According to PBEsol, Sc2ZrTiCo4 in P4/mmm has a K0 of 141 GPa.